monoclinic Ti₁₀O₁₃N₃ in No. 8 was studied in r2SCAN, where its bulk modulus K equals 180 GPa.

Within r2SCAN+rVV10, cubic SnAu₃ in No. 221 is found to have a formation energy of 0.0 eV atom⁻¹.

orthorhombic Cu₂SiTe₃ in No. 62 (temperature: 900, bands: hse06, carriers: holes, doping: 19) was studied in r2SCAN's bands fitted to HSE06's (with spin-orbit coupling), where its SOC-included HSE06 gap of the input bands equals 1.05 eV.

AgAuAs2Te2 in P21/c (temperature: 600, bands: hse06, carriers: holes, doping: 19) was studied in AMSET without the carriers' screening of phonons (r2SCAN's bands fitted to HSE06's, with spin-orbit coupling), where its polar optical phonon scattering rate of holes in the pure crystal at 600 K equals 17.2 per ps and its AMSET-predicted Seebeck coefficient α at nh = 10¹⁹ cm⁻³ and T = 600 K equals 439 μV/K.